Calculated properties

In the lab, CuBr (F-43m) shows a hole mass of 1.4 m_e. DFT (LDA) gives zinc-blende copper monobromide a hole effective mass (harmonic mean over directions) of 0.331 m₀. DFT (LDA) predicts that cubic tripotassium antimonide (remark: doubtful) has a hole effective mass (harmonic mean over directions) of 0.918 m₀. r2SCAN+D3(BJ) gives fluorite-type strontium dichloride in Fm3̄m, #225 a hole effective mass (harmonic mean over directions) of 1.055 m₀. DFT-PBEsol predicts that Ga₂AlPSb₂ in I4̄m2, #119 has a hole effective mass (harmonic mean over directions) of 0.111 m₀, a polycrystalline shear modulus in the Voigt-Reuss-Hill approximation of 34.17 GPa, a Young's modulus (Voigt–Reuss–Hill average) of 86.20 GPa, an elastic constant C11 of 112.1 GPa and an elastic constant C12 of 23.14 GPa. When unstrained CdSe (P63mc) is measured, the hole mass is 0.6 m_e (density-of-states). RPBE predicts that sphalerite-type cadmium(II) selenide (+1% biaxial (001) strain at constant perpendicular cell length) has a hole effective mass (harmonic mean over directions) of 0.160 m₀, an energy difference ΔE with respect to the unstrained lattice of 1.115 meV/atom and a mean in-plane normal stress in the tension-positive convention of 0.808 GPa. DFT (LDA) predicts that ordered Ga₀.₅Al₀.₅As in I4̄2d, #122 (in the unit cell of GaAlP₂) has a hole effective mass (harmonic mean over directions) of 0.201 m₀. When CdS (P63mc) is measured, the hole mass is 0.81 m_e (300 K). DFT-PBE predicts that cadmium monosulfide in Cmc2₁, #36 has a hole effective mass (harmonic mean over directions) of 0.336 m₀. r2SCAN+rVV10 predicts that LiBGeO₄ in I4̄, #82 (biaxially strained by +1.6% in the (001) plane) (remark: doubtful) has a hole effective mass (harmonic mean over directions) of 4.247 m₀. DFT-PBE predicts that scheelite-type strontium molybdate(VI) in I4₁/a, #88 has a hole effective mass (harmonic mean over directions) of 2.791 m₀. revTPSS gives rock-salt magnesium monosulfide (pressurized to 5 GPa) a hole effective mass (harmonic mean over directions) of 0.501 m₀. DFT-PBE gives cubic boron nitride (biaxially strained by -1% in the (111) plane) a hole effective mass (harmonic mean over directions) of 0.520 m₀, an energy difference ΔE with respect to the unstrained lattice of 3.908 meV/atom and a mean in-plane normal stress in the tension-positive convention of -10.71 GPa. PBE+D3(BJ) predicts that alpha-quartz SiO2 in P3121 (+2% biaxial strain in the (0001) plane) (remark: doubtful) has a hole effective mass (harmonic mean over directions) of 3.455 m₀. DFT-r2SCAN predicts that BeAl₂C₂ in P3̄m1, #164 has a hole effective mass (harmonic mean over directions) of 0.498 m₀. DFT-PBEsol predicts that Al₃AsSb₂ in P3m1, #156 ([0001] axis strained uniaxially by -3%) (remark: doubtful) has a hole effective mass (harmonic mean over directions) of 0.291 m₀. LAK predicts that ordered Sc₀.₅Al₀.₅N in P3m1, #156 (biaxially strained by -1.5% in the (0001) plane) has a hole effective mass (harmonic mean over directions) of 2.246 m₀, an energy difference ΔE with respect to the unstrained lattice of 6.262 meV/atom and a mean in-plane normal stress in the tension-positive convention of -4.713 GPa. DFT-PBEsol gives rutile tin(IV) oxide a hole effective mass (harmonic mean over directions) of 1.384 m₀.